Simulation summary

At the PBE level, TlNiF3 [No. 194] shows a density of 6.32 g/cc, an energy relative to the most stable decomposition products of 20 meV/atom and an atomization energy per atom of 3.77 eV/atom.

According to r²SCAN, LiFeN [No. 31] has a net magnetic moment μ of 0.00 μ_B/atom.